Computed values

PbSnS3 (space group Pnma), (101) surface, ending in Pb over half a plane of S, S, PbS and Sn, from the bulk band edges / HSE06 / ionization potential 4.8 eV
Ca11Al14O32 (space group #5), Ca self-interstitial (Ca_i) / r2SCAN with HSE06 band edges (remark: further charges may be stable; Its formation energy is below zero at every Fermi level, so either the crystal takes up this defect in bulk, or a competing phase that would limit it isn't listed) / unpaired electrons (charge +2) 0.00 / unpaired electrons (charge +1) 1 / unpaired electrons (charge 0) 0.00
Pt8Al21 (space group I41/a), (100) surface, ending in Al over Al and Al and, on the other side, ending in Al over Al and Pt2Al3 / r2SCAN / mean surface energy 1.41 J/m² / mean tensile surface stress averaged over directions 2.2 N/m
monoclinic AlNbO4 (space group #12), (111) surface plane, O-terminated, with NbO and Al beneath / r2SCAN / surface energy 0.7 J/m²
Gd2W4O15 (space group #14), (001) surface plane, O-terminated, with Gd and O beneath, from the bulk band edges / r2SCAN / electron affinity 1.9 eV
MgNi2O4 (space group I41/amd), (110) surface, ending in half a plane of Mg over 2 O / r2SCAN / mean surface energy 1.29 J/m² / mean tensile surface stress averaged over directions 3.1 N/m
ErMoO4F (space group #14), F-on-O antisite (F_O), Wyck. 4e, frac. coords [0.31, 0.22, 0.29] / r2SCAN with HSE06 band edges (remark: further charges may be stable) / unpaired electrons (charge +1) 0.00 / unpaired electrons (charge 0) 1
Ti3Ni4Sb4 (space group #121), (110) surface plane, TiNi2Sb2-terminated, with Ni beneath, from the bulk band edges / HSE06 / ionization potential 4.9 eV
Tl2Se3 (space group C2/c), (001) surface, ending in Se over Se and Tl, from the bulk band edges / HSE06 / ionization potential 5.2 eV
Pt4AlSi3 (space group #6), (100) surface plane, terminated by a half layer of Si, with 2 Pt beneath / r2SCAN / work function 5.1 eV
PrNi4B (space group P6/mmm), (10-10) surface, ending in NiB over 4 Ni / r2SCAN / work function 5.2 eV
CdGeN2 (space group #122), Ge-on-Cd antisite (Ge_Cd), reservoirs: phases into which the host would decompose / r2SCAN with HSE06 band edges (remark: further charges may be stable) / formation energy with Fermi level in mid gap -0.31 eV